DFT results

Compound	Space group	Theory	Bulk modulus B [GPa]	experiment
C₁₈H₁₆MnN₅O₄	P-1	r²SCAN+rVV10	16	-
ZnAu₂Zr	Fm-3m	r²SCAN	146	-
Zr5Ga2Sb	I4/mcm	r²SCAN	118	-
Mg₂LaP₂	P-3m1	r²SCAN	73	-
SmRu2CP	Cmcm	r²SCAN	199	-
Ni(IO3)2·4H2O	P21/c	r²SCAN+rVV10	27	-
cubic ytterbium oxide	-	r²SCAN	156	bulk modulus 144.37 GPa (Mn2O3 type, polycrystal, 298 K, adiabatic, resonance)
FeLa₂N₃	C2/c	r²SCAN	126	-